Simulation summary

rock salt aluminum nitride, -2% isotropic strain within the (111) plane / DFT (PBE) / mean electronic relative permittivity: 4.943 / long-wavelength refractive index (mean over directions): 2.223 / birefringence (extraordinary less ordinary index): 0.031; vs measured: unstrained AlN (P63mc): electronic permittivity 4.6; unstrained AlN (wurtzite, P63mc): refractive index 2.2 (300 K)
ThCr2Si2-type BaRu2As2 (I4/mmm, #139) / DFT (PBE) / density of states within about 0.2 eV of the Fermi level: 0.346 states/eV per atom